| Formula | System | Functional | Remark | Photon energy at which the O K-edge absorption cross section first reaches 0.25 Mb [eV] | O K-edge absorption centroid position in the 528–548 eV window [eV] | O K-edge XAS peak position (1st of 3 peaks) [eV] | O K-edge XAS peak position (peak 2 of 3) [eV] | O K-edge absorption peak energy (3rd of 3 peaks) [eV] |
|---|---|---|---|---|---|---|---|---|
| glassy InGaZnO4 | O atom (neighbours Ga at 1.86 Å (which has 5 O), Zn at 2.13 Å (5 O), In at 2.23 Å (6 O), In at 2.34 Å (6 O)), quenched, defect-free, sample ID 6, 1 eV broadening applied, energy calibrant: measured ZnO peak | r²SCAN with half a core hole | such values missed their lab check; a learned potential made the glass | 531.95 | 538.74 | 534.5 | 540.1 | 544.5 |